Simulation summary

r2SCAN on HSE06 geometries gives an In substitutional on Ga adjacent to a N vacancy in wurtzite GaN (P63mc) (net charge +2, electron spin 1/2, roughly Cs local symmetry) a combined contribution of all gallium atoms to the net spin magnetisation of 0.34 electrons, a combined contribution of all indium atoms to the net spin magnetisation of 0.23 electrons and a combined contribution of all nitrogen atoms to the net spin magnetisation of 0.42 electrons.